GGA-PBEsol gives S at the symmetric (10-11)[1-210] tilt GB in Ru (hcp) (1.52 solute atoms per nm²) (remark: the same calculation in r2SCAN missed its lab check) a solute segregation energy from its most stable site in bulk Ru to the most favourable segregation site (negative for exothermic segregation) of -1.11 eV.